Calculated properties

Task: estimate the HSE06 result for CsLi₂I₃ (P-4m2, No. 115).
Answer: bulk modulus 13 GPa